Calculated properties

Q: What does r²SCAN give for Sc3Pd2AuIn3 in P-62m?
A: The electronic density of states at the Fermi level N(E<sub>F</sub>) is 0.42 per eV per atom.

Q: What does r²SCAN+rVV10 give for Cs2NaLuI6 in Fm-3m?
A: The Cs 5p orbital occupancy per atom is 6.0, the VBM-referenced center of mass of the occupied Cs 5p partial DOS is -7.50 eV, the Lu 5d orbital occupancy per atom is 1.9, the Lu 4f orbital occupancy per atom is 14, the VBM-referenced center of mass of the occupied Lu 4f partial DOS is -4.28 eV and the I 5p orbital occupancy per atom is 5.5.

Task: estimate the r²SCAN result for Sc3RhPtGa3Ge in P-6.
Answer: electronic density of states at the Fermi level N(E<sub>F</sub>) 0.41 per eV per atom

Task: estimate the r²SCAN result for Nd<sub>2</sub>Ru<sub>3</sub>Ge<sub>5</sub> (neodymium ruthenium germanide) in #72.
Answer: mean Bader atomic volume of neodymium 18.8 Å^3, mean Bader atomic volume of ruthenium 19.1 Å^3 and mean Bader atomic volume of germanium 17.3 Å^3

Q: What does HSE06 give for zinc(II) oxide (ZnO) in #156?
A: The computed energy gap is 2.48 eV.
Measurements on ZnO (wurtzite, P63mc) find a band gap of 3.2 eV.

Task: estimate the r²SCAN result for MgCu5Zn4 in P4/mmm.
Answer: plasma frequency 8.77 eV, root-mean-square Fermi velocity 12.5 ×10⁵ m/s, ρλ 8.13 ×10⁻¹⁶ Ω m², ω<sub>p</sub>,min 8.04 eV, Drude plasma energy (maximum over directions) 9.11 eV and ρ × λ (best axis) 7.51 ×10⁻¹⁶ Ω m²

Task: estimate the r²SCAN result for MgZr<sub>3</sub>N (magnesium zirconium nitride) in #47 (remark: metallic, and in good metals electrons carry most of the heat).
Answer: electronic thermal conductivity LσT at 300 K (Wiedemann–Franz) 20 W/(m K), ratio of bulk modulus to shear modulus 2.44, longitudinal sound velocity 5.40 km s⁻¹, transverse sound velocity 2.78 km s⁻¹, average sound speed v<sub>avg</sub> 3.11 km s⁻¹, θ<sub>D</sub> 346 K and κ<sub>min</sub> 0.85 W/(m K)

Task: estimate the HSE06 result for CuVO(SeO3)2 in P21/c.
Answer: computed energy gap 2.90 eV

Q: What does r²SCAN+U give for RbPb<sub>2</sub>NpI<sub>8</sub> (rubidium lead neptunium iodide) in #10?
A: The magnitude of the Np spin magnetic moment with spin-orbit coupling is 3.74 μ_B and the net spin magnetic moment including spin–orbit interaction is 3.89 μB per formula unit.

Task: estimate the r²SCAN+rVV10 result for C<sub>24</sub>H<sub>23</sub>NO<sub>5</sub>S in #1.
Answer: C 2p orbital occupancy per atom 2.7, VBM-referenced center of mass of the occupied C 2p partial DOS -5.09 eV, H 1s orbital occupancy per atom 0.7, VBM-referenced center of mass of the occupied H 1s partial DOS -5.87 eV, O 2p orbital occupancy per atom 4.5 and VBM-referenced center of mass of the occupied O 2p partial DOS -4.19 eV

Q: What does r²SCAN give for SrAl2Cm2O7 in I4/mmm?
A: The conduction-band effective mass is 1.60 m_e.

Task: estimate the r²SCAN+rVV10 shifted to the HSE06 gap result for C<sub>13</sub>H<sub>19</sub>NO<sub>4</sub> in #4.
Answer: n(589 nm) for E ⊥ bc 1.61, index of refraction along b at a wavelength of 589 nm 1.73 and refractive index n<sub>c</sub> at 589 nm 1.75

Q: What does r²SCAN+rVV10 give for Tl<sub>3</sub>Ca<sub>2</sub>PaSe<sub>6</sub> (thallium calcium protactinium selenide) in #12?
A: The nearest-neighbour Pa–Se distance is 2.78 angstrom, the nearest-neighbour Ca–Se distance is 2.95 angstrom and the nearest-neighbour Tl–Se distance is 3.25 angstrom.

Q: What does r²SCAN+U give for Ca<sub>2</sub>Ni<sub>2</sub>O<sub>5</sub> (calcium nickel oxide) in #55?
A: The Bader partial charge averaged over Ca sites is 1.60 e, the Bader partial charge averaged over Ni sites is 1.39 e and the Bader partial charge averaged over O sites is -1.20 e.

Q: What does r²SCAN give for Y3TiFe8 in R3m?
A: The plasma frequency is 2.88 eV, the root-mean-square Fermi velocity is 3.28 ×10⁵ m/s, the ρλ is 25.3 ×10⁻¹⁶ Ω m², the ω<sub>p</sub>,min is 2.77 eV, the Drude plasma energy (maximum over directions) is 2.92 eV and the ρ × λ (best axis) is 24.8 ×10⁻¹⁶ Ω m².

Task: estimate the r²SCAN result for PdTi<sub>4</sub>S<sub>8</sub> (palladium titanium sulfide) in #12.
Answer: Pd 4d orbital occupancy per atom 8.9, centroid of the occupied Pd 4d PDOS (E<sub>F</sub> = 0) -3.02 eV, Ti 3d orbital occupancy per atom 2.7, centroid of the occupied Ti 3d PDOS (E<sub>F</sub> = 0) -3.44 eV, S 3p orbital occupancy per atom 4.6 and centroid of the occupied S 3p PDOS (E<sub>F</sub> = 0) -3.69 eV